Simulation summary

| formula | space group | system | functional | remark | energy difference ΔE with respect to the P63mc ordered configuration [meV/atom] |
|---|---|---|---|---|---|
| Zn2SSe | P3m1 | P3m1 order with 38% unlike pairs | Stillinger-Weber (force field) | - | -1.104 |
| MgZn2O3 | P3m1 | P3m1 order with 17% unlike pairs | PBE+D3(BJ) | doubtful: it includes the strain energy of another functional's geometry | 1.969 |
| WSeTe | P-6m2 | - | PBE+D3(BJ) | - | 4.696 |